## dimerized silicon (100)-(2×1) with one Si–H bond per dimer atom, reaction Si-H* + MgCp2 → Si-C5H5* + MgH(C5H5) (ligand's swap with surface hydrogen), 1.18 nm² cell
r²SCAN+rVV10 results
TS bond length of the new Si-C bond: 2.00 Å
TS bond length of the new Mg-H bond: 1.81 Å
saddle-point distance R(Si···H) of the bond broken in the reaction: 2.11 Å
saddle-point distance R(Mg···C) of the bond broken in the reaction: 3.21 Å